Simulation summary

Task: estimate the r2SCAN meta-GGA result for LaCuZn2 (space group Cmcm).
Answer: ε_2 at 0.5 eV excluding the intraband (Drude) term 69, ε_2 at 0.75 eV excluding the intraband (Drude) term 54, ε_2 at 1 eV excluding the intraband (Drude) term 41, ε_2 at 1.25 eV excluding the intraband (Drude) term 28, ε_2 at 1.5 eV excluding the intraband (Drude) term 28 and ε_2 at 2 eV excluding the intraband (Drude) term 30

Q: What does r2SCAN meta-GGA give for SrLaPd2In4 (space group Amm2)?
A: The ε_2 at 0.5 eV excluding the intraband (Drude) term is 65, the ε_2 at 0.75 eV excluding the intraband (Drude) term is 39, the ε_2 at 1 eV excluding the intraband (Drude) term is 27, the ε_2 at 1.25 eV excluding the intraband (Drude) term is 26, the ε_2 at 1.5 eV excluding the intraband (Drude) term is 21 and the ε_2 at 2 eV excluding the intraband (Drude) term is 20.

Task: estimate the r2SCAN meta-GGA result for Ag2Au3Mg4 (space group C2/m).
Answer: ε_2 at 0.5 eV excluding the intraband (Drude) term 80, ε_2 at 0.75 eV excluding the intraband (Drude) term 40, ε_2 at 1 eV excluding the intraband (Drude) term 32, ε_2 at 1.25 eV excluding the intraband (Drude) term 19, ε_2 at 1.5 eV excluding the intraband (Drude) term 11 and ε_2 at 2 eV excluding the intraband (Drude) term 10

Q: What does r2SCAN+rVV10 give for La3PSe2 (space group C2/m)?
A: The ε_2 at 3 eV excluding the intraband (Drude) term is 4.2 and the ε_2 at 5 eV excluding the intraband (Drude) term is 6.5.